* SiO2 (amorphous, F coverage 4.1 nm⁻²), etch step (*O)2SiF2 + HF(g) + H2O(g) → (*O)SiF3 + *OH + H2O(g) (HF breaking the Si-O back bond, with H2O as the proton's relay), at the Si atom initially bonded to two F (1.56, 1.58 Å) and two O (1.60, 1.61 Å), 1.61 Å bond cleaved, 1.45 nm² surface cell: r²SCAN+rVV10 (remark: this method missed its lab check on barriers; one patch of a glass that a learned potential made; one site of one small amorphous model; the surface is metastable, as it has a lower form) Ea (from the adsorbed state) 0.40 eV, TS energy relative to isolated reactants -0.75 eV, ΔE‡_rev (adsorbed products → TS) 0.28 eV, overall energy barrier (largest increase from any state to a subsequent one, including desorption) 0.76 eV
* Si(100)-(2×1), with one H on each dimer atom, reaction Si-H* + aniline → Si-NHPh* + H2, 1.18 nm² cell: r²SCAN+rVV10 (remark: this method missed its lab check on barriers; a lower path may exist) activation barrier relative to the adsorbed state 1.75 eV, ETS relative to the separated reactants 1.37 eV